r2SCAN predicts that B2 nickel monoaluminide(2 2 1) surface (space group Pm-3m) (no spin) has a surface energy per unit area of 2.1 J/m².
r2SCAN gives a (1 0 1)-oriented surface of hexaindium heptasulfide (In₆S₇) (space group P2₁/m) a surface energy per unit area of 0.3 J/m².
PBEsol predicts that Y₃Zr₂N₄(0001) surface (space group P-3m1) has a surface energy per unit area of 1.1 J/m².
r2SCAN predicts that Sc₁₂Ni₆Si(3 2 1) surface (space group Im-3) has a surface energy per unit area of 1.4 J/m².
r2SCAN+rVV10 gives NbMo₃(1 1 0) surface (space group Fm-3m) a surface energy per unit area of 3.3 J/m².
r2SCAN+rVV10 gives RbSm(CO₃)₂(0 0 1) surface (space group C2/c) a surface energy per unit area of 0.5 J/m².
r2SCAN+rVV10 gives the (010) surface of SnS (space group Cmc21) a surface energy per unit area of 0.3 J/m².
r2SCAN gives Fe₁₃Zn₃(1 1 0) surface (space group Pm-3m) a surface energy per unit area of 2.2 J/m².
r2SCAN predicts that Na₂Sn₂Se₅(0 1 0) surface (space group Pbca) has a surface energy per unit area of 0.3 J/m².
r2SCAN predicts that the (031) surface of Cu2MnTe3 (space group Fdd2) has a surface energy per unit area of 0.2 J/m².
r2SCAN predicts that ScMg₃Pt₄(1 1 0) surface (space group Pmma) has a surface energy per unit area of 1.6 J/m².
r2SCAN predicts that X2-scandium oxyorthosilicate(1 1 0) surface has a surface energy per unit area of 1.2 J/m².
r2SCAN gives a (1 0 1)-oriented surface of calcium ruthenium trioxide (CaRuO₃) (space group Pnma) a surface energy per unit area of 1.4 J/m².
r2SCAN predicts that V₂B(0 0 1) surface (space group I4/m) has a surface energy per unit area of 3.5 J/m².
r2SCAN predicts that the (10-10) surface of Ti2GeC MAX phase (space group P63/mmc) has a surface energy per unit area of 1.8 J/m².
r2SCAN predicts that the (10-1) surface of Ca2LaTaO6 (space group Pc) has a surface energy per unit area of 1.2 J/m².
r2SCAN gives Co₇Ni₂(2-1-11) surface (space group P-31m) a surface energy per unit area of 2.3 J/m².
r2SCAN predicts that a (3 3 1)-oriented surface of sodium thallide (NaTl) (space group Fd-3m) has a surface energy per unit area of 0.3 J/m².
r2SCAN+rVV10 predicts that InSb₂Te(1 1 0) surface (space group P4/mmm) has a surface energy per unit area of 0.4 J/m².
r2SCAN+rVV10 gives the (103) surface of SrZnBi2 (space group I4/mmm) a surface energy per unit area of 0.6 J/m².
r2SCAN+rVV10 gives a (0001)-oriented surface of bismuth antimonide (BiSb) (space group R3m) a surface energy per unit area of 0.4 J/m².
PBEsol gives the (013) surface of WPd2 (space group Immm) a surface energy per unit area of 2.6 J/m².
r2SCAN gives the (11-3) surface of Ba2Ag3InSn4 (space group C2) a surface energy per unit area of 0.6 J/m².
r2SCAN gives orthorhombic CaVO₃(1 0 0) surface a surface energy per unit area of 1.1 J/m².
r2SCAN gives Ti₆Ga₂C(10-11) surface (space group P-3m1) a surface energy per unit area of 2.1 J/m².
r2SCAN predicts that Ti₂CdC MAX phase(0001) surface has a surface energy per unit area of 1.6 J/m².
r2SCAN gives L12 yttrium trialuminide(2 2 1) surface a surface energy per unit area of 1.1 J/m².
r2SCAN gives Rb₂NdP₅O₁₅(1 1 1) surface (space group Cc) a surface energy per unit area of 0.7 J/m².
r2SCAN+rVV10 gives Co₃InSn₂(10-10) surface (space group P6/mmm) a surface energy per unit area of 1.6 J/m².
r2SCAN predicts that a (1 0 1)-oriented surface of distrontium cerate (Sr₂CeO₄) (space group Pbam) has a surface energy per unit area of 0.9 J/m².
r2SCAN+rVV10 predicts that CsAs₂Te₄(0 1 -1) surface (space group P1) has a surface energy per unit area of 0.2 J/m².
r2SCAN gives the (111) surface of La3BiO6 (space group I213) a surface energy per unit area of 0.7 J/m².